First-principles data

tetragonal LiGe (I4<sub>1</sub>/a) by r2SCAN → elastic modulus c<sub>16</sub> -2.4 GPa